AlCdGd$_3$S$_7$ in P6$_3$, #173 / Boltzmann equation in r²SCAN (remark: without scattering by spins) / ratio of the lattice thermal conductivity in r2SCAN at 300 K in the best direction to that in the worst: 1.48 / lattice thermal conductivity in r2SCAN at 300 K in the worst direction: 1.25 W/(m K) / mean lattice thermal conductivity at 300 K by the Boltzmann equation in r2SCAN: 1.45 W/(m K)